{"formula": "EtSH adsorbed on Ir(111), with a quarter layer of O in fcc hollows (2×2)", "case": "undissociated, 0.98 molecules/nm²", "xc": "rev-vdW-DF2", "shortest S(adsorbate)-Ir(surface) bond length [angstrom]": 2.34}